Q: What does r2SCAN+SOC give for CaCrH6 (R-3)?
A: The D(E) averaged from about 0.2 eV below to about 0.2 eV above E<sub>F</sub> is 0.128 states/eV per atom, the maximum spin magnetic moment on a single atom is 2.932 μB and the largest orbital moment magnitude on any atom is 0.010 μB.

Q: What does DFT-PBEsol give for In3Al2N2As3 (R3m) (on the lattice of In3Al2N2P3)?
A: The D(E) averaged from about 0.2 eV below to about 0.2 eV above E<sub>F</sub> is 0.073 states/eV per atom.